[ωB97M-V/SMD//B3LYP-D4 with no outer waters] aqueous conversion of [TiO(C2H4O2)2(H2O)3]²⁺ (distorted octahedral, singlet, ligand bound by 2 carboxyl O, protonated at carboxyl O ×2) to [Ti(C2H3O2)(C2H4O2)(OH)(H2O)3]²⁺ (octahedral, singlet, ligand bound by 2 carboxyl O, protonated at carboxyl O), balanced by liquid water; ligand, in any protonation state: acetate (remark: not checked against measurements): standard Gibbs free energy change at 25 °C = 13.5 kJ/mol
[ωB97M-V/SMD//B3LYP-D4 with no outer waters] aqueous conversion of [WO2(C6H5O)(OH)2]⁻ (trigonal bipyramidal, singlet, ligand bound by 1 phenolic O) to [WO2(C6H5O)(OH)2(H2O)]⁻ (octahedral, singlet, ligand bound by 1 phenolic O), balanced by liquid water; ligand, in any protonation state: phenolate (remark: not checked against measurements): standard Gibbs free energy change at 25 °C = 10.5 kJ/mol
[PBE0-D3(BJ)/SMD//B3LYP-D4 with no outer waters] aqueous conversion of [Ca(C6H4O2)(OH)(H2O)5]⁻ (distorted dodecahedral, singlet, ligand bound by 2 phenolic O) to [Ca(C6H4O2)(OH)(H2O)4]⁻ (capped trigonal prismatic, singlet, ligand bound by 2 phenolic O), balanced by liquid water; ligand, in any protonation state: catecholate (remark: not checked against measurements): standard Gibbs free energy change at 25 °C = 0.3 kJ/mol
[r²SCAN-D4/SMD//B3LYP-D4 with no outer waters] aqueous conversion of [Ce(CH4N2O)(H2O)7]³⁺ (dodecahedral, doublet, ligand bound by 1 carbonyl O) to [Ce(CH4N2O)(H2O)8]³⁺ (capped square antiprismatic, doublet, ligand bound by 1 carbonyl O), balanced by liquid water; ligand, in any protonation state: urea (remark: not checked against measurements; Ce's f orbital was held fixed, which can move it by several kJ/mol): standard Gibbs free energy change at 25 °C = -2.1 kJ/mol
[r²SCAN-D4/SMD//B3LYP-D4 with no outer waters] the aqueous conversion of [Cd(H2PO4)2(H2O)4] (octahedral, singlet, ligand bound by 2 phosphoryl O, protonated at phosphoryl O ×4) to [Cd(H2PO4)2(H2O)3] (trigonal bipyramidal, singlet, ligand bound by 2 phosphoryl O, protonated at phosphoryl O ×4), balanced by liquid water; ligand, in any protonation state: phosphate (remark: not checked against measurements): standard Gibbs free energy change at 25 °C = 13.4 kJ/mol
[PBE0-D3(BJ)/SMD//B3LYP-D4 with no outer waters] aqueous conversion of [Fe(CH2N5)(OH)(H2O)4] (octahedral, quintet, ligand bound by 1 ring N) to [Fe(CH2N5)(OH)(H2O)2] (tetrahedral, quintet, ligand bound by 1 ring N), balanced by liquid water; ligand, in any protonation state: 5-aminotetrazolate (remark: not checked against measurements): standard Gibbs free energy change at 25 °C = -5.7 kJ/mol
[ωB97M-V/SMD//B3LYP-D4 with no outer waters] aqueous conversion of [Cd(C3H3O4)(H2O)5]⁺ (octahedral, singlet, ligand bound by 1 carboxyl O, protonated at carboxyl O) to [Cd(C3H3O4)(H2O)6]⁺ (pentagonal bipyramidal, singlet, ligand bound by 1 carboxyl O, protonated at carboxyl O), balanced by liquid water; ligand, in any protonation state: malonate (remark: not checked against measurements): standard Gibbs free energy change at 25 °C = 16.8 kJ/mol
[ωB97M-V/SMD//B3LYP-D4 with no outer waters] the aqueous conversion of [Sr(C4H4O6)(H2O)6] (dodecahedral, singlet, ligand bound by 2 carboxyl O, protonated at alcohol O ×2) to [Sr(C4H4O6)(H2O)5] (dodecahedral, singlet, ligand bound by 2 alcohol OH and 1 carboxyl O, protonated at coordinated alcohol O ×2), balanced by liquid water; ligand, in any protonation state: L-tartrate (remark: not checked against measurements): standard Gibbs free energy change at 25 °C = -6.2 kJ/mol
[ωB97M-V/SMD//B3LYP-D4 with 12 explicit outer waters and a learned potential's vibrations] aqueous conversion of [Mo(C6H6O7)(OH)2(H2O)] (octahedral, triplet, ligand bound by 1 alcohol OH and 2 carboxyl O, protonated at carboxyl O and coordinated alcohol O) to [MoO(C6H6O7)(H2O)3] (octahedral, singlet, ligand bound by 1 alcohol O and 1 carboxyl O, protonated at carboxyl O ×2), balanced by liquid water; ligand, in any protonation state: citrate (remark: not checked against measurements; unsure by about 10 kJ/mol): standard Gibbs free energy change at 25 °C = 13.0 kJ/mol
[r²SCAN-D4/SMD//B3LYP-D4 with no outer waters] aqueous conversion of [Cr(C2H8NO)(OH)(H2O)4]³⁺ (octahedral, quartet, ligand bound by 1 alcohol OH, protonated at amine N and coordinated alcohol O) to [Cr(C2H7NO)(H2O)5]³⁺ (octahedral, quartet, ligand bound by 1 alcohol O, protonated at amine N), balanced by liquid water; ligand, in any protonation state: ethanolamine (remark: not checked against measurements): standard Gibbs free energy change at 25 °C = -4.2 kJ/mol
[ωB97M-V/SMD//B3LYP-D4 with no outer waters] aqueous conversion of [TeOCl(OH)2(H2O)]⁻ (distorted square pyramidal, singlet) to [TeOCl(OH)2]⁻ (seesaw, singlet), balanced with H2O(l) (remark: not checked against measurements): standard Gibbs free energy change at 25 °C = -15.2 kJ/mol
[LC-ωPBE-D3(BJ)/SMD//B3LYP-D4 with no outer waters] aqueous conversion of [TaO(C2H4NO2)(OH)3]⁻ (distorted octahedral, singlet, ligand bound by 1 O on N and 1 carbonyl O, protonated at amide N) to [Ta(C2H4NO2)(OH)5]⁻ (pentagonal bipyramidal, singlet, ligand bound by 1 O on N and 1 carbonyl O, protonated at amide N), balanced by liquid water; ligand, in any protonation state: acetohydroxamate (remark: not checked against measurements): standard Gibbs free energy change at 25 °C = 31.7 kJ/mol
[LC-ωPBE-D3(BJ)/SMD//B3LYP-D4 with no outer waters] the aqueous conversion of [In(CH2N5)2(OH)(H2O)3] (distorted octahedral, singlet, ligand bound by 2 ring N) to [In(CH2N5)(CH3N5)(OH)2(H2O)2] (octahedral, singlet, ligand bound by 2 ring N, protonated at ring N), balanced by liquid water; ligand, in any protonation state: 5-aminotetrazolate (remark: not checked against measurements): standard Gibbs free energy change at 25 °C = -6.7 kJ/mol
[LC-ωPBE-D3(BJ)/SMD//B3LYP-D4 with no outer waters] aqueous conversion of [As(C2O4)2(OH)2]⁻ (octahedral, singlet, ligand bound by 4 carboxyl O) to [As(C2HO4)(C2O4)(OH)3]⁻ (octahedral, singlet, ligand bound by 3 carboxyl O, protonated at carboxyl O), balanced by liquid water; ligand, in any protonation state: oxalate (remark: not checked against measurements): standard Gibbs free energy change at 25 °C = 33.1 kJ/mol
[r²SCAN-D4/SMD//B3LYP-D4 with no outer waters] the aqueous conversion of [In(C5H8NO2)(H2O)4]²⁺ (octahedral, singlet, ligand bound by 1 amine N and 1 carboxyl O) to [In(C5H9NO2)(OH)(H2O)5]²⁺ (pentagonal bipyramidal, singlet, ligand bound by 1 carboxyl O, protonated at amine N), balanced by liquid water; ligand, in any protonation state: L-prolinate (remark: not checked against measurements): standard Gibbs free energy change at 25 °C = 12.5 kJ/mol
[PBE0-D3(BJ)/SMD//B3LYP-D4 with no outer waters] aqueous conversion of [Ba(C5H7O2)(H2O)7]⁺ (distorted capped square antiprismatic, singlet, ligand bound by 2 carbonyl O) to [Ba(C5H7O2)(H2O)5]⁺ (pentagonal bipyramidal, singlet, ligand bound by 2 carbonyl O), balanced by liquid water; ligand, in any protonation state: acetylacetonate (remark: not checked against measurements): standard Gibbs free energy change at 25 °C = -8.7 kJ/mol
[PBE0-D3(BJ)/SMD//B3LYP-D4 with no outer waters] aqueous conversion of [Zr(C6H4NO2)(OH)3(H2O)] (distorted octahedral, singlet, ligand bound by 1 carboxyl O and 1 ring N) to [Zr(C6H4NO2)(OH)3(H2O)2] (octahedral, singlet, ligand bound by 1 carboxyl O), balanced by liquid water; ligand, in any protonation state: picolinate (remark: not checked against measurements): standard Gibbs free energy change at 25 °C = 27.8 kJ/mol
[LC-ωPBE-D3(BJ)/SMD//B3LYP-D4 with no outer waters] aqueous conversion of [V(C6H4O2)(H2O)4]⁺ (octahedral, triplet, ligand bound by 2 phenolic O) to [V(C6H5O2)(OH)(H2O)3]⁺ (octahedral, triplet, ligand bound by 1 phenolic O and 1 phenolic OH, protonated at coordinated phenolic O), balanced by liquid water; ligand, in any protonation state: catecholate (remark: not checked against measurements): standard Gibbs free energy change at 25 °C = 10.3 kJ/mol
[ωB97M-V/SMD//B3LYP-D4 with 12 explicit outer waters and a learned potential's vibrations] aqueous conversion of [Sc(H3SiO4)(OH)(H2O)4]⁺ (octahedral, singlet, ligand bound by 1 O, protonated at O ×3) to [Sc(H3SiO4)(OH)(H2O)5]⁺ (capped trigonal prismatic, singlet, ligand bound by 1 O, protonated at O ×3), balanced by liquid water; ligand, in any protonation state: silicate (remark: not checked against measurements; unsure by about 10 kJ/mol): standard Gibbs free energy change at 25 °C = 35.0 kJ/mol
[ωB97M-V/SMD//B3LYP-D4 with no outer waters] aqueous conversion of [Cu(NO3)3(H2O)2]⁻ (square pyramidal, doublet, ligand bound by 3 O) to [Cu(NO3)3(H2O)]⁻ (octahedral, doublet, ligand bound by 5 O), balanced by liquid water; ligand, in any protonation state: nitrate (remark: not checked against measurements): standard Gibbs free energy change at 25 °C = 1.9 kJ/mol
[PBE0-D3(BJ)/SMD//B3LYP-D4 with no outer waters] aqueous conversion of [Ge(H2PO4)2(OH)3]⁻ (trigonal bipyramidal, singlet, ligand bound by 2 phosphoryl O, protonated at phosphoryl O ×4) to [Ge(HPO4)(H2PO4)(OH)2]⁻ (tetrahedral, singlet, ligand bound by 2 phosphoryl O, protonated at phosphoryl O ×3), balanced by liquid water; ligand, in any protonation state: phosphate (remark: not checked against measurements): standard Gibbs free energy change at 25 °C = -14.0 kJ/mol
[r²SCAN-D4/SMD//B3LYP-D4 with no outer waters] aqueous conversion of [Sb(C4H4O6)(OH)4]⁻ (octahedral, singlet, ligand bound by 1 alcohol O and 1 carboxyl O, protonated at alcohol O and carboxyl O) to [Sb(C4H3O6)(OH)3]⁻ (octahedral, singlet, ligand bound by 1 alcohol O and 2 carboxyl O, protonated at alcohol O), balanced by liquid water; ligand, in any protonation state: L-tartrate (remark: not checked against measurements): standard Gibbs free energy change at 25 °C = -0.2 kJ/mol
[ωB97M-V/SMD//B3LYP-D4 with 12 explicit outer waters and a learned potential's vibrations] aqueous conversion of [Y(H2PO4)2(H2O)6]⁺ (square antiprismatic, singlet, ligand bound by 2 phosphoryl O, protonated at phosphoryl O ×4) to [Y(H2PO4)2(H2O)7]⁺ (capped square antiprismatic, singlet, ligand bound by 2 phosphoryl O, protonated at phosphoryl O ×4), balanced by liquid water; ligand, in any protonation state: phosphate (remark: not checked against measurements; unsure by about 10 kJ/mol): standard Gibbs free energy change at 25 °C = 40.0 kJ/mol
[LC-ωPBE-D3(BJ)/SMD//B3LYP-D4 with no outer waters] aqueous conversion of [Ba(H3SiO4)(H2O)8]⁺ (capped square antiprismatic, singlet, ligand bound by 1 OH, protonated at O ×2 and coordinated O) to [Ba(H3SiO4)(H2O)7]⁺ (dodecahedral, singlet, ligand bound by 1 OH, protonated at O ×2 and coordinated O), balanced by liquid water; ligand, in any protonation state: silicate (remark: not checked against measurements): standard Gibbs free energy change at 25 °C = 0.5 kJ/mol
[r²SCAN-D4/SMD//B3LYP-D4 with no outer waters] aqueous conversion of [Cd(C2O4)2(H2O)2]²⁻ (distorted octahedral, singlet, ligand bound by 4 carboxyl O) to [Cd(C2O4)2(H2O)3]²⁻ (octahedral, singlet, ligand bound by 3 carboxyl O), balanced by liquid water; ligand, in any protonation state: oxalate (remark: not checked against measurements): standard Gibbs free energy change at 25 °C = 21.0 kJ/mol
[PBE0-D3(BJ)/SMD//B3LYP-D4 with no outer waters] the aqueous conversion of [TiO(C2H3O2)2(OH)2]²⁻ (distorted octahedral, singlet, ligand bound by 3 carboxyl O) to [TiO(C2H3O2)2(OH)2(H2O)]²⁻ (octahedral, singlet, ligand bound by 2 carboxyl O), balanced by liquid water; ligand, in any protonation state: acetate (remark: not checked against measurements): standard Gibbs free energy change at 25 °C = 2.0 kJ/mol
[LC-ωPBE-D3(BJ)/SMD//B3LYP-D4 with no outer waters] the aqueous conversion of [Bi(H3SiO4)2(H2O)3]⁺ (roughly square pyramidal, singlet, ligand bound by 2 O, protonated at O ×6) to [Bi(H3SiO4)2(H2O)2]⁺ (seesaw, singlet, ligand bound by 2 O, protonated at O ×6), balanced by liquid water; ligand, in any protonation state: silicate (remark: not checked against measurements): standard Gibbs free energy change at 25 °C = 12.4 kJ/mol
[LC-ωPBE-D3(BJ)/SMD//B3LYP-D4 with no outer waters] aqueous conversion of [Ce(C2HO4)(H2O)8]³⁺ (capped square antiprismatic, singlet, ligand bound by 1 carboxyl O, protonated at carboxyl O) to [Ce(C2HO4)(H2O)7]³⁺ (capped square antiprismatic, singlet, ligand bound by 2 carboxyl O, protonated at carboxyl O), balanced by liquid water; ligand, in any protonation state: oxalate (remark: not checked against measurements): standard Gibbs free energy change at 25 °C = -22.1 kJ/mol
[r²SCAN-D4/SMD//B3LYP-D4 with no outer waters] aqueous conversion of [MoO(C2H6O7P2)(OH)(H2O)2] (distorted octahedral, doublet, ligand bound by 2 phosphoryl O, protonated at alcohol O and phosphoryl O ×2) to [MoO(C2H6O7P2)(OH)(H2O)] (trigonal bipyramidal, doublet, ligand bound by 2 phosphoryl O, protonated at alcohol O and phosphoryl O ×2), balanced by liquid water; ligand, in any protonation state: 1-hydroxyethane-1,1-diphosphonate (remark: not checked against measurements): standard Gibbs free energy change at 25 °C = -4.4 kJ/mol
[PBE0-D3(BJ)/SMD//B3LYP-D4 with no outer waters] aqueous conversion of [Ni(C10H13N2O8)]⁻ (distorted octahedral, triplet, ligand bound by 2 amine N and 4 carboxyl O, protonated at carboxyl O) to [Ni(C10H13N2O8)(H2O)]⁻ (octahedral, triplet, ligand bound by 2 amine N and 3 carboxyl O, protonated at carboxyl O), balanced by liquid water; ligand, in any protonation state: ethylenediaminetetraacetate (remark: not checked against measurements): standard Gibbs free energy change at 25 °C = 3.6 kJ/mol
[r²SCAN-D4/SMD//B3LYP-D4 with no outer waters] the aqueous conversion of [Mn(H2PO4)2(H2O)4] (octahedral, sextet, ligand bound by 2 phosphoryl O, protonated at phosphoryl O ×4) to [Mn(H2PO4)2(H2O)3] (trigonal bipyramidal, sextet, ligand bound by 2 phosphoryl O, protonated at phosphoryl O ×4), balanced by liquid water; ligand, in any protonation state: phosphate (remark: not checked against measurements): standard Gibbs free energy change at 25 °C = 17.0 kJ/mol
[ωB97M-V/SMD//B3LYP-D4 with 12 explicit outer waters and a learned potential's vibrations] aqueous conversion of [RuOF4(OH)]⁻ (octahedral, singlet) to [RuOF4(OH)]⁻ (octahedral, triplet) (remark: not checked against measurements; unsure by about 10 kJ/mol; a closed shell was kept, though an open one is lower): standard Gibbs free energy change at 25 °C = 27.0 kJ/mol